Al3N2As in P63mc, neutral Al vacancy (next to 1 N), 48-atom cell by HSEsol -> density of states N(E) averaged over approximately EF ± 0.4 eV 0.054 states/eV per atom
Ba2MgAg3Sn4 in P-4m2, neutral magnesium on the silver site (MgAg) (5-fold site), cell size N_atoms = 30 by DFT-PBEsol -> density of states N(E) averaged over approximately EF ± 0.4 eV 0.415 states/eV per atom
Ru5Pt4 in I4/mmm, (110)-oriented surface, 11.5 Å slab by DFT-HSE06 -> calculated electronic band gap 0.00 eV
AgHg2GaSe3S in Cm by PBE0-1/3 (remark: doubtful: it includes the strain energy of another functional's geometry) -> ΔE_mix vs. I-42m AgHg2GaSe4 and I-42m AgHg2GaS4 3.083 meV/atom
SrCa3Pt in Pm-3m by vdW-DF-cx -> density of states N(E) averaged over approximately EF ± 0.4 eV 0.682 states/eV per atom
calcium hafnium oxide (CaHfO3) in Imma, neutral vacant hafnium site (VHf), cell size N_atoms = 30 by DFT-PBEsol -> net μ_spin per cell 4 μ_B, largest local magnetic moment (spin contribution) 0.490 μ_B
HfGe in Fm-3m, (001)-oriented surface, 10.7 Å slab by DFT-r2SCAN (remark: doubtful) -> work function 4.39 eV
Pb4CdSeSTe3 in Cm by PET-OMat-S (machine-learned potential) -> formation energy from the elements -0.42 eV/atom
Sn2PtS4Se2 in Cm, 2D sheet, 2-layer slab by GLLB-SC -> average electron effective mass 1.14 m0
stannite CZGeS, substitutional selenium impurity at the copper site (SeCu), 1-in-8 replacement by DFT (LDA) (remark: doubtful) -> net μ_spin per cell 0.326 μ_B, largest local magnetic moment (spin contribution) 0.096 μ_B
TiV3 in P4/nmm by SevenNet-l3i5 (machine-learned potential) -> K0 152 GPa
palladium diselenide (PdSe2) in Pa-3, substitutional nickel impurity at the palladium site (NiPd), 1-in-8 replacement by PET-OMat-S (machine-learned potential) -> energy of substitution 0.16 eV